Calculated properties

Within G0W0@ωB97X-D3(BJ)//ωB97X-D3(BJ), gaseous Ru(CO)4(PMe3) (name: tetracarbonyl(trimethylphosphine)ruthenium) (remark: not checked against measurements) is found to have a binding energy of occupied level 19 (counted from the highest, with levels of like energy grouped) of 34.0 eV.

Within G0W0@ωB97X-D3(BJ)//ωB97X-D3(BJ), gaseous Si(iBu)Cl2 (name: dichloro(isobutyl)silicon) (remark: not checked against measurements) is found to have a binding energy of occupied level 19 (counted from the highest, with levels of like energy grouped) of 19.2 eV, a binding energy of occupied level 20 (counted from the highest, with levels of like energy grouped) of 22.5 eV, a binding energy of occupied level 21 (counted from the highest, with levels of like energy grouped) of 25.2 eV, a binding energy of occupied level 22 (counted from the highest, with levels of like energy grouped) of 25.5 eV and a binding energy of occupied level 23 (counted from the highest, with levels of like energy grouped) of 25.8 eV.

Within G0W0@ωB97X-D3(BJ)//ωB97X-D3(BJ), gaseous Ru(Me-amd) (name: (N,N'-dimethylacetamidinato)ruthenium) (remark: not checked against measurements; a ground state's spin is unsure) is found to have a binding energy of occupied level 19 (counted from the highest, with levels of like energy grouped) of 15.2 eV, a binding energy of occupied level 20 (counted from the highest, with levels of like energy grouped) of 15.6 eV, a binding energy of occupied level 21 (counted from the highest, with levels of like energy grouped) of 15.8 eV, a binding energy of occupied level 22 (counted from the highest, with levels of like energy grouped) of 16.8 eV, a binding energy of occupied level 23 (counted from the highest, with levels of like energy grouped) of 20.7 eV and a binding energy of occupied level 24 (counted from the highest, with levels of like energy grouped) of 22.5 eV.

gaseous InCl(OEt) (name: chloro(ethoxo)indium) was studied in G0W0@ωB97X-D3(BJ)//ωB97X-D3(BJ) (remark: not checked against measurements), where its binding energy of occupied level 19 (counted from the highest, with levels of like energy grouped) equals 25.3 eV, its binding energy of occupied level 20 (counted from the highest, with levels of like energy grouped) equals 25.3 eV and its binding energy of occupied level 21 (counted from the highest, with levels of like energy grouped) equals 30.1 eV.